First-principles data

MgZn2In2O6 in R3m, No. 160 (+1% biaxial strain in the (11-20) plane) was studied in optPBE-vdW, where its theoretical band gap Eg equals 1.15 eV.
Experimentally, unstrained Ti (P63/mmc) has a band gap of 0 eV (a metal, no gap). Within SCAN, omega-phase Ti (+1.5% uniaxial strain along [0001]) is found to have a theoretical band gap Eg of 0.00 eV.
MgLaPd2Si in I-4m2, No. 119 was studied in LDA, where its theoretical band gap Eg equals 0.00 eV.
ordered Sc0.5Al0.5N in P3m1, No. 156 (-0.8% biaxial strain in the (0001) plane) was studied in RS-DDH, where its theoretical band gap Eg equals 4.42 eV.